First-principles data

Formula, Space group, System, Functional, Remark, Result
Ca1 La4 Mg1 S3 Se3, "P2/m, No. 10", -, HSE06 hybrid DFT, doubtful: it includes the strain energy of another functional's geometry, E_form -2.07 eV per atom
Au4 Hf1 V1, "P4/mmm, No. 123", "(110) slab, 4.9 Å film", DFT (PBEsol), -, net magnetization 0.33 Bohr magnetons per atom
Hf2 Sc2 Zr1, "R-3m, No. 166", -, MACE-MPA-0 (machine-learned potential), -, volume per atom 23.2 Å3/atom
Cl6 Cu2 Sn1, "R3, No. 146", -, HISS, -, computed lowest direct band-gap energy E_dir 3.010 eV; hole effective mass (harmonic mean over directions) 3.037 mₑ